Computed values

According to SevenNet-0 (machine-learned potential), Co2Ni3Pt5Cu6 (P1) (P1 order with 41% unlike pairs) has an energy relative to the P1 order with 59% unlike pairs of 57.29 meV/atom.